DFT results

Crystal & Symmetry & System & Theory & Remark & Result \\
\hline
free-standing pristine monolayer 1H-NbS2 & - & - & rev-vdW-DF2 & - & work function 6.26 eV \\
TiSi2 & Fddd & free-standing 0.95 nm diameter [100] nanowire, with a the shortest axis and c the longest, 24 atoms per repeat, as Ti8Si16 & RPBE on rescaled r2SCAN geometries & this method missed its lab check on elements' work functions; partly reconstructed from the ideal cut & Φ 3.99 eV \\